{"formula": "NiCuSb2", "sg": "P-3m1", "case": "neutral Cu-on-Ni antisite, 36-atom cell", "xc": "r²SCAN", "mean outward shift of the defect site's first shell of neighbours [Å]": 0.038, "largest shift of a host atom [Å]": 0.061}
{"formula": "W3MoS7Se", "sg": "P3m1", "case": "neutral S vacancy (site 4 of 7), 48-atom cell", "xc": "PBE+D3(BJ)", "mean outward shift of the defect site's first shell of neighbours [Å]": -0.045, "largest shift of a host atom [Å]": 0.051}
{"formula": "Mg3MnO4", "sg": "#221", "case": "neutral O vacancy (next to 4 Mg and 2 Mn), calculated in a cell of 32 atoms", "xc": "PBEsol", "mean outward shift of the defect site's first shell of neighbours [Å]": -0.014, "largest shift of a host atom [Å]": 0.122}
{"formula": "Zn2SiGeAs4", "sg": "I-4", "case": "neutral Zn vacancy (site 1 of 2), 40-atom cell", "xc": "r²SCAN", "mean outward shift of the defect site's first shell of neighbours [Å]": -0.219, "largest shift of a host atom [Å]": 0.231}
{"formula": "C2K2Pd", "sg": "#164", "case": "neutral C vacancy, calculated in a cell of 30 atoms", "xc": "PBE", "mean outward shift of the defect site's first shell of neighbours [Å]": -0.300, "largest shift of a host atom [Å]": 0.300}
{"formula": "BiLi2Rh4Zr", "sg": "#166", "case": "neutral Li-on-Zr antisite defect, calculated in a cell of 32 atoms", "xc": "PBE", "mean outward shift of the defect site's first shell of neighbours [Å]": -0.020, "largest shift of a host atom [Å]": 0.052}
{"formula": "ordered Ta0.25Nb0.75P", "sg": "#1", "case": "neutral P vacancy (site 1 of 4), calculated in a cell of 24 atoms", "xc": "PBEsol", "mean outward shift of the defect site's first shell of neighbours [Å]": 0.013, "largest shift of a host atom [Å]": 0.043}
{"formula": "Br6MgSn2", "sg": "#162", "case": "neutral Mg-on-Sn antisite defect, calculated in a cell of 27 atoms", "xc": "PBEsol", "mean outward shift of the defect site's first shell of neighbours [Å]": -0.249, "largest shift of a host atom [Å]": 0.250}
{"formula": "TaMoN", "sg": "P4/nmm", "case": "neutral Ta vacancy, 24-atom cell", "xc": "PBE", "mean outward shift of the defect site's first shell of neighbours [Å]": 0.078, "largest shift of a host atom [Å]": 0.100}
{"formula": "ZnInAlS4", "sg": "R3m", "case": "neutral In-on-Zn antisite, 28-atom cell", "xc": "PBE", "mean outward shift of the defect site's first shell of neighbours [Å]": 0.101, "largest shift of a host atom [Å]": 0.214}
{"formula": "HfNi2Si2", "sg": "#139", "case": "neutral Hf vacancy, calculated in a cell of 25 atoms", "xc": "PBEsol", "mean outward shift of the defect site's first shell of neighbours [Å]": 0.001, "largest shift of a host atom [Å]": 0.080}
{"formula": "C5GeSi5Sn", "sg": "#8", "case": "neutral C vacancy (site 3 of 3), calculated in a cell of 36 atoms", "xc": "PBEsol", "mean outward shift of the defect site's first shell of neighbours [Å]": 0.057, "largest shift of a host atom [Å]": 0.399}
{"formula": "MoSeTe", "sg": "P63mc", "case": "neutral Mo vacancy, 24-atom cell", "xc": "rev-vdW-DF2", "mean outward shift of the defect site's first shell of neighbours [Å]": -0.068, "largest shift of a host atom [Å]": 0.133}
{"formula": "CN2Nb3", "sg": "#187", "case": "neutral C-on-N antisite defect, calculated in a cell of 24 atoms", "xc": "PBEsol", "mean outward shift of the defect site's first shell of neighbours [Å]": -0.003, "largest shift of a host atom [Å]": 0.012}
{"formula": "CsKMnH6", "sg": "F-43m", "case": "neutral K vacancy, 36-atom cell", "xc": "PBEsol", "mean outward shift of the defect site's first shell of neighbours [Å]": 0.418, "largest shift of a host atom [Å]": 0.420}
{"formula": "Ni3IrGe2Si2", "sg": "I4mm", "case": "neutral Ni-on-Ir antisite, 32-atom cell", "xc": "PBE", "mean outward shift of the defect site's first shell of neighbours [Å]": -0.049, "largest shift of a host atom [Å]": 0.076}